DFT results

Q: What does DFT-r2SCAN give for ScMnRu2C (P4/mmm) (remark: metallic, and in good metals electrons carry most of the heat)?
A: The ratio of bulk modulus to shear modulus is 1.96, the longitudinal speed of sound is 6.61 km s⁻¹, the shear wave velocity is 3.65 km s⁻¹, the v_m is 4.06 km s⁻¹, the Debye temp. is 512 K and the lower limit of lattice thermal conductivity is 1.4 W/(m K).